Computed values

Within PBEsol, ZnCo3N (Pm-3m) is found to have a density of states within about 0.4 eV of the Fermi level of 1.023 states/eV per atom, a spin polarisation near the Fermi level of -22.72 %, a highest zone-centre vibration of the computed cell of 711.9 cm⁻¹ and a largest spin moment on one atom of 0.772 μB.
Within r2SCAN, Ta2Nb7 (C2/m) is found to have a density of states within about 0.2 eV of the Fermi level of 1.396 states/eV per atom.